Calculated properties

C$_{14}$H$_{15}$N$_{3}$OS (space group P2$_{1}$, No. 4)
functional: r2SCAN+rVV10
computed E$_{g}$: 2.9 eV